Simulation summary

We ran DFT (r2SCAN) on orthorhombic vanadium molybdenum silicide (V₃Mo₃Si₂) [Pmm2, No. 25] and found that its resistivity times mean free path along worst axis is 25.4 ×10⁻¹⁶ Ω m².